According to r2SCAN+rVV10, NaBi₃O₄Cl₂ (#38) has a total (electronic + ionic) dielectric constant of 21.5.